Computed values

Formula & Symmetry & Case & Theory & Remark & Result \\
\hline
amorphous phase of In-Ga-Zn-O with 2:1:1 cation stoichiometry & - & O atom (bonded to 1 In, 1 Ga and 1 Zn; 2.63 Å from the defect) at an O vacancy (charge +2; the missing O was bonded to 3 In and 1 Zn; nearest metals In at 2.2 Å, In at 2.4 Å, In at 2.4 Å, Zn at 2.9 Å and Ga at 3.5 Å) & HSE06 on r2SCAN geometries & such values missed their lab check; a learned potential made the glass; includes a lasting rearrangement of the glass & NQCC C_Q for ¹⁷O 4.88 MHz \\
NiSi2 & Fm-3m & Cu migration by the vacancy mechanism, on Si's site, paired with a vacancy of Si, rich limits set by the pure elements or spontaneous vacancies, ignoring other compounds & PBEsol on r2SCAN geometries & the same calculation in r2SCAN missed its lab check; diffusion in real samples may be far faster & activation energy of diffusion with equilibrium vacancies, Ni-rich 1.78 eV; activation energy of diffusion with equilibrium vacancies, Si-rich 2.46 eV \\
hexagonal C (carbon) & P6$_{3}$/mmc & graphite-type structure, uniaxial tension along [2-1-10], all other stress components relaxed & r2SCAN+rVV10 & - & gap between the layers (at 0% tensile strain) 3.333 Å; gap between the layers (at 1% tensile strain) 3.341 Å; gap between the layers (at 2.5% tensile strain) 3.345 Å; gap between the layers (at 5% tensile strain) 3.341 Å; gap between the layers (at 7.5% tensile strain) 3.332 Å; gap between the layers (at 10% tensile strain) 3.353 Å \\
bilayer of boron phosphide on WSSe (Se-W-S from the bottom) sliding from AbA Bc to AbA Ca stacking & - & site order bottom to top, uppercase = anion, coherently strained layers & rev-vdW-DF2 & not checked against measurements; sensitive to the choice of valence shells & interlayer binding energy (in AbA Bc stacking) 22.33 meV/Å² \\
the gas-phase abstraction Co(acac)2 + CH3 → Co(CH3C(O)CHC(CH2)O)(acac) + CH4 & - & acac: acetylacetonate & ωB97M-V//ωB97X-D3(BJ) & - & Eckart transmission coefficient for the highest-energy transition state at 100 °C 7.2; Eckart transmission coefficient for the highest-energy transition state at 200 °C 3.2; Eckart transmission coefficient for the highest-energy transition state at 300 °C 2.2; Eckart transmission coefficient for the highest-energy transition state at 400 °C 1.7 \\
C-substituted InAlP$_{2}$ (P-4m2, 12.5% of the In sublattice, dopant concentration 1.4×10²¹ cm⁻³) & - & ordered alloy, periodic neutral dopants, undoped r2SCAN lattice parameters, site sym. m, w/o SOC & HSE06 on r2SCAN geometries & not checked against measurements; another form is close in energy, and other methods may prefer it & shift of the valence band maximum on doping, referenced to the host atomic cores 0.138 eV; spectral weight P$_{Km}$(k) of the valence band edge state 63 %; fraction of the valence band edge state on carbon 3.9 %; spin splitting at the top of the valence band (E$_{minority}$ − E$_{majority}$) -0.030 eV; E$_{C}$(doped) − E$_{C}$(undoped) with the host cores aligned 0.126 eV; retained spectral weight at the conduction band minimum (CBM) 61 % \\
monoclinic gallium oxide & - & (S$_{O}$–v$_{O}$) defect complex, O sites with 3 Ga ligands, mean bond length 1.91 Å, and 3 Ga ligands, mean bond length 1.87 Å, net spin moment 1 μB when the charge is +1 and 0 μB when it is 0, metastable geometry at charge +1 & DFT-r2SCAN & one charge is never the lowest (negative U); such values missed their lab check & emission linewidth at 0 K for electron capture by the +1 charge state 0.49 eV \\
reactant complex of the gas-phase reaction MoH2Cp2 + SiF(OH)(OSiH3)2 → MoH(OSiF(OSiH3)2)Cp2 + H2 & - & singlet; second reactant: a molecular model of a silanol beside a fluoride; surface modeled: silica & r2SCAN-D4//ωB97X-D3(BJ) & not checked against measurements & 298 K enthalpy referenced to the isolated reactants -47.6 kJ/mol \\
bare Al(111) & - & ordered monolayer of the alkyne C6H10 (R-C≡CH → RCC* + ½ H2, R = butyl), 4.84 molecules per nm², 1 per cell & rev-vdW-DF2 & this kind of calculation missed its lab check; such tilts were far too large & chain tilt angle from the surface normal 23 deg \\
2H-aluminum nitride & - & Ti$_{Al}$, net magnetization 0 μB (q = +1), 1 μB (q = 0) & HISS & - & configuration-coordinate difference ΔQ between the q = +1 and q = 0 equilibrium geometries 1.03 amu^½ Å; peak atomic displacement for the +1/0 charge-state pair 0.10 Å \\
fluorinated rutile SnO$_{2}$(110) slab with 9.3 surface F per nm² & - & reaction Sn(SCH3)4* → Sn vacancy + Sn(SCH3)4(g) at a top Sn atom (originally bonded to 5 O and 1 F), 1.29 nm² slab cell & r2SCAN+rVV10 & not checked against measurements; a state may be metastable; sensitive to the slab's thickness & E$_{des}$ of the etch product 2.58 eV \\
m-zirconia & - & (La$_{Zr}$–La$_{Zr}$) defect complex, charge -1, spin 1/2, about C1 symmetry, nucleus: O with 3 Zr at 2.06 to 2.15 Å, 2.56 Å from the atom with the most spin & r2SCAN on HSE06 geometries & this charge is never the stable one; the sign means little, as η is near 1 & ¹⁷O quadrupole coupling constant 1.18 MHz \\
InAlP$_{2}$:Te (space group P-4m2) with Te substituting 1.56% of P, [Te_P] = 3.4×10²⁰ cm⁻³ & - & ordered-alloy model without spin-orbit coupling, periodic arrangement of neutral dopant atoms, undoped bulk r2SCAN cell dimensions & TASK on r2SCAN geometries & not checked against measurements & E$_{F}$ relative to the CB edge (undoped host, rigid bands, equal number of added electrons) 0.064 eV; DOS(E$_{F}$) of the pristine host under equivalent rigid-band electron doping 2.7e+21 per eV per cm³ \\
amorphous Al3O3N & - & reaction Al-O + NH3 → Al-NH2 + H-O of one molecule with one Al-O bond, at the bond with the lowest transition state found & r2SCAN+rVV10 & barely checked against measurements; a learned potential made the glass; probably about 0.2 eV too low, to judge by coupled cluster on molecules; the search is unsure in glasses with a metal; the attacked bond doesn't fully break; a higher saddle may lie on the way; includes the molecule's move from another atom, where it may react more easily & barrier to reaction from the molecule's energetically most favourable state beside the bond 0.59 eV \\
amorphous In-Ga-Zn oxide (In:Ga:Zn = 1:3:2) & - & O atom (bonded to 2 Ga and 1 Zn; 3.71 Å from the defect) at an O vacancy (charge +2; the missing O was bonded to 3 Ga and 1 Zn; nearest metals Ga at 2.1 Å, Ga at 2.3 Å, Ga at 2.3 Å, Zn at 2.4 Å and Ga at 3.0 Å) & DFT-r2SCAN & not checked against measurements; a learned potential made the glass; without the cell's charged background, about 0.2 eV higher per unit of positive charge; with the core hole its sign may differ & O 1s binding energy shift in the initial-state approximation, relative to the O mean in the pristine film 0.17 eV; O 1s BE shift (initial state only, same atom, defective minus pristine) 0.15 eV \\
reaction Al(Cp)* → Al* + (Cp)* on Al-terminated D023-ZrAl3(110) & - & - & optB88-vdW//rev-vdW-DF2 & the same calculation in rev-vdW-DF2 missed its lab check & E$_{a}$ from the adsorbed reactant 0.59 eV; TS energy vs. gas-phase reactant -1.11 eV \\
Mn-doped Σ9 (114)[1-10] symmetric tilt grain boundary in fcc Rh & - & substituted for Rh, areal solute concentration 0.82 atoms/nm² & DFT-PBEsol & - & m_Mn, magnetic moment of the Mn solute 3.55 μB \\
5-fold site on the GaF$_{3}$(01-12) surface & - & ligand transfer F* + AlH(CH3)2 → H* + AlF(CH3)2, which hands H to a top Ga atom (originally bonded to 5 F), 2.01 nm² slab cell & ωB97M-V//r2SCAN+rVV10 & r2SCAN+rVV10 missed its lab check on barriers; a barrierless path may exist; a higher saddle may lie on the way; a lower path may exist; the saddle covers only a later part of the step; the saddle may be that of another motion & forward activation energy, relative to the initial state (IS) 0.01 eV; transition state energy with respect to the separated reactants -2.78 eV; maximum energy climb along the path through desorption, from any state to a later one 2.62 eV \\
dimerized Si(100) (2×1) with a monolayer of H, one on each dimer atom & - & O atom (in C5HCuF6O2; bonded to C and Cu; one of 2 alike) of the adsorbed product of the step Si-H* + Cu(hfac)2 → Si-Cu(hfac)* + Hhfac, coverage = 0.85/nm2 & r2SCAN ΔSCF on r2SCAN+rVV10 geometries & not checked against measurements; the product may have lower forms & initial-state component of the O 1s binding energy shift with respect to O coordinated by 2 H atoms in gaseous H$_{2}$O 0.59 eV \\
fluorinated m-HfO$_{2}$(-111) with 18.3 F/nm² & - & reaction Hf(NMe2)* + 3 F* → Hf vacancy + HfF3(NMe2)(g) at a top Hf atom (originally bonded to 6 F; already out on the surface, 6.3 Å from its lattice site), restructured surface, 1.31 nm² supercell & RPBE//r2SCAN+rVV10 & not checked against measurements; includes a rearrangement of the surface; the surface has many rebuilt forms, and lower ones may exist; the surface is metastable, as it has a lower form & E$_{des}$ of the etch product 0.27 eV \\
the gas-phase dissociative electron attachment e⁻ + TeMe(OtBu) → TeMe⁻ + OtBu & - & - & PBE0-D3(BJ)//ωB97X-D3(BJ) & not checked against measurements & thermodynamic threshold (T = 0 K) 0.48 eV \\
hexagonal Ti$_{5}$Si$_{3}$ (pentatitanium trisilicide) & P6$_{3}$/mcm & bound Cl–vacancy pair, with the vacancy on the Si site,, Cl adjacent to 9 Ti and 2 Si, including the cost of creating the Si vacancy, relative to gas-phase Cl$_{2}$ and pure silicon & DFT-r2SCAN & not checked against measurements & solution energy without ZPE correction 1.38 eV; heat of solution with zero-point correction 1.40 eV \\
α-cristobalite SiO$_{2}$(101) surface with 4.9 single silanol groups per nm² & - & band of the O-H stretch of weakly hydrogen-bonded OH bonded to Hf and Si (one mode per cell) at the reacting site after the step Si-O-H* + HfCl4 → Si-O-HfCl3* + HCl (earlier: SiCl4 binds at O-H and loses Cl as HCl, then H2O replaces the grafted group's Cl with OH, releasing HCl (three times)), 1.6 nm² per periodic cell & rev-vdW-DF2 & the product may have lower forms & mean bond distance of the stretching bonds 0.986 Å \\
bilayer of BiTeCl (Te-Bi-Cl from the bottom) on BiTeCl (Cl-Bi-Te from the bottom) in AcB CbA stacking & - & stacking notation starts at the bottom, capitals mark anions & DFT (LDA) & not checked against measurements & interlayer gap Δz between the interfacial atomic planes 3.106 Å; wavenumber of the rigid-layer shear mode 12.9 1/cm; rigid-layer LBM frequency 27.3 1/cm \\
amorphous HfO2 on amorphous InGaZn4O7 & - & O atom (bonded to 4 Hf at 2.01 to 2.80 Å; 2.6 Å into the amorphous HfO2 from the interface) in a stack & HSE06 ΔSCF & atoms' shifts narrowly missed their lab check; one small model of the interface & O 1s core-electron binding energy shift (ΔCEBE), with the a-HfO$_{2}$ interior average set to zero -0.28 eV \\
gas-phase reaction Hf(N(CH3)2)3Cp + cyclo[OSiH2OSiH2] → Hf(OSiH2OSiH2(cyclo[CHCHCHCHCH]))(N(CH3)2)3 & - & second reactant: a molecular model of a siloxane ring of two Si; surface modeled: silica & PW6B95-D3(BJ)//ωB97X-D3(BJ) & not checked against measurements & enthalpy of reaction at 298 K -62.2 kJ/mol \\
gas-phase dissociative ionization e⁻ + AlH(NMe2) → AlH + NMe2⁺ (rearranged) + 2 e⁻ & - & - & ωB97M-V//ωB97X-D3(BJ) & not checked against measurements & thermodynamic threshold (T = 0 K) 8.06 eV \\
gas-phase ligand exchange Ni(acac)2 + AlH(CH3)2 → NiH(acac) + Al(acac)(CH3)2 & - & acac: acetylacetonate & ωB97M-V//ωB97X-D3(BJ) & not checked against measurements; a ground state's spin is unsure & enthalpy of reaction at 298 K -89.5 kJ/mol; Δ$_{r}$G(100 °C, 1 bar) -88.8 kJ/mol; Δ$_{r}$G(200 °C, 1 bar) -89.6 kJ/mol; Δ$_{r}$G(300 °C, 1 bar) -90.6 kJ/mol; Δ$_{r}$G(400 °C, 1 bar) -91.7 kJ/mol \\
Co(0001) (clean surface) & - & C atom (bonded to 3 H and C; one of 3 alike) of intact adsorbed GaEt3, coverage = 1.19/nm2 & PBEsol ΔSCF on r2SCAN+rVV10 geometries & its lab check passed, but had no case like this; at best metastable, as a reacted form is lower & C 1s binding energy (referenced to the Fermi level, calibrated to one measured line) 284.16 eV \\
cubic MgO (magnesium oxide) & Fm-3m & (Sc$_{Mg}$–Sc$_{Mg}$) defect complex, charge 0, spin 1, about D2h symmetry, nucleus: O with 5 Mg at 2.07 to 2.12 Å and 1 Sc at 2.25 Å, 2.25 Å from the atom with the most spin, mean of 4 alike & r2SCAN on HSE06 geometries & the sign means little, as η is near 1 & ¹⁷O quadrupole coupling constant 0.29 MHz \\
hydroxylated (0001) surface of hexagonal La$_{2}$O$_{3}$ with 10.0 OH groups per nm² & - & O atom (in C3H7AlO; bonded to C and Al) of the adsorbed product of the step O-H* + O-AlMe(OiPr)* → (O)2Al(OiPr)* + CH4 (earlier: AlMe2(OiPr) monomer binds at O-H and loses Me as CH4), coverage = 0.83/nm2 & r2SCAN ΔSCF on r2SCAN+rVV10 geometries & not checked against measurements; one of several forms of this termination; the surface is metastable, as it has a lower form; the product may have lower forms; a little less sure, as it converged slowly & chemical shift ΔE$_{b}$ of the O 1s photoelectron line, taking O attached to C and Al in gas-phase AlMe₂(OiPr) as zero -1.81 eV; final-state (screening) part of the O 1s shift (relative to O bonded to C and Al in gaseous AlMe2(OiPr)) -0.92 eV \\
gas-phase dissociative electron attachment e⁻ + Pd(OH)(hfac) → Pd(hfac) + OH⁻ & - & hfac: hexafluoroacetylacetonato & PBE0-D3(BJ)//ωB97X-D3(BJ) & not checked against measurements & thermodynamic threshold (T = 0 K) 0.71 eV \\